DFT results

Within PET-OMat-S (machine-learned potential), InAlSe2 (P-1) is found to have a volume per atom of 29 Å³/atom.
Pb substituting for Al in a sheet of AlCl3 (1 in 8) was studied in r2SCAN meta-GGA, where its E_vac − E_VBM equals 7.0 eV.
Substitutional Sc on the Hf site (13-fold site) in Hf₅Te₄ (I4/m, #87) (1 in 15) was studied in DFT (PBEsol), where its electronic density of states near the Fermi level (within about 0.4 eV) equals 0.589 states/eV per atom.
Substitutional As on the Te site in Ag₂ZnSnS₃Te (P1, #1) (1 in 4) was studied in r2SCAN+rVV10, where its net magnetic moment of the simulation cell (spin only) equals 1 μB and its max. atomic spin moment m_s equals 0.283 μB.
Within WC, substitutional Au on the Si site in TaSi₂ (tantalum disilicide) (P3₂12, #153) (1 in 18) (remark: doubtful: it includes the strain energy of another functional's geometry) is found to have an energy of substitution of 1.6 eV.
Within AM05, a neutral vacant Br site (site 2 of 2) in K₄HClBr₂ (P2/m, #10) (32-atom cell, from the pure elements) (remark: doubtful: it includes the strain energy of another functional's geometry) is found to have a defect formation enthalpy ΔH_f of 4.8 eV.
Within DFT (PBEsol), CaAu₂GaGe (P4/nmm, #129) is found to have a volume per atom of 20 Å³/atom.
A neutral Te vacancy in ScAsTe (P4/nmm) (24-atom cell) was studied in optB88-vdW (remark: doubtful), where its electronic density of states near the Fermi level (within about 0.4 eV) equals 0.270 states/eV per atom.